Computed values

Calculations on GaNi$_2$BiO$_6$ [R3, #146] with SCAN+rVV10 (remark: doubtful) yield a cell volume per atom of 10.5 Å³ per atom.
Calculations on AlIrU [P-62m, #189] with PBEsol yield a cell volume per atom of 18.1 Å³ per atom.
With PBEsol, we obtain for SnPbMgSe$_3$ [P3m1, #156] a cell volume per atom of 25.2 Å³ per atom.
With N12, we obtain for Ga$_6$ScY [P4/mmm, #123] a cell volume per atom of 17.4 Å³ per atom.